| Formula | System | Theory | Remark | Pull-back force on HCl at 40.3 fs [eV/Å] | Pull-back force on HCl at 83.8 fs [eV/Å] | Pull-back force on HCl at 134.8 fs [eV/Å] | Pull-back force on HCl at 191.8 fs [eV/Å] | Pull-back force on HCl at 254.8 fs [eV/Å] |
|---|---|---|---|---|---|---|---|---|
| non-crystalline Al₂O₃ with OH, rearranged, then with added HCl at an areal density of 7.2 nm⁻² | recoil ejection of HCl from the surface, 0.3336 eV recoil of HCl as a whole along the outward surface normal, no covalent bonds to the surface, Cl outermost, 1.11 nm² cell, 0 K, single trajectory | r²SCAN molecular dynamics | may be off, as the trajectory didn't conserve energy well; a learned potential made the glass | 0.16 | 0.13 | 0.08 | 0.04 | 0.04 |